1. indium vacancy after H addition in the near-interface region of Al2O3 (amorphous) on In2O3(001) (bixbyite), 3.7 Å into the bixbyite In2O3 from interface 1: DFT (r2SCAN) (remark: one site in one model; this method missed its lab check) O-H bond distance, charge state +1 0.971 angstrom, ν̃_harm(O-H), charge state +1 3676 cm^-1, O-H stretching-mode wavenumber including anharmonicity, charge state +1 3503 cm^-1, O-D stretch frequency in the harmonic approximation, charge state +1 2676 cm^-1, anharmonic fundamental O–²H stretch wavenumber, charge state +1 2584 cm^-1
2. V_O with added H near the a-Al2O3/a-InGaZnO4 interface, 2.0 Å into the amorphous Al2O3 from interface 1: DFT (r2SCAN) (remark: one site in one model; the passivant doesn't stay bonded at the defect; its depth differs with its charge; this method missed its lab check) O-H bond distance, charge state +3 0.995 angstrom, ν̃_harm(O-H), charge state +3 3090 cm^-1, O-H stretching-mode wavenumber including anharmonicity, charge state +3 2756 cm^-1, O-D stretch frequency in the harmonic approximation, charge state +3 2249 cm^-1, anharmonic fundamental O–²H stretch wavenumber, charge state +3 2072 cm^-1
3. V_O with NH added, near the amorphous HfO2/amorphous In2O3 interface, 0.6 Å into the amorphous In2O3 from interface 1: DFT (r2SCAN) (remark: one site in one model; the passivant doesn't stay bonded at the defect; this method missed its lab check) O-H bond distance, charge state +4 0.982 angstrom, ν̃_harm(O-H), charge state +4 3416 cm^-1, O-H stretching-mode wavenumber including anharmonicity, charge state +4 3143 cm^-1, O-D stretch frequency in the harmonic approximation, charge state +4 2487 cm^-1, anharmonic fundamental O–²H stretch wavenumber, charge state +4 2344 cm^-1
4. Al in place of Ga with additional H near the interface of amorphous SiO2 atop amorphous InGaZnO4 in model 2, 6.4 Å into the amorphous InGaZnO4 from interface 1: DFT (r2SCAN) (remark: one site in one model; this method missed its lab check) O-H bond distance, charge state +1 1.008 angstrom, ν̃_harm(O-H), charge state +1 2876 cm^-1, O-D stretch frequency in the harmonic approximation, charge state +1 2094 cm^-1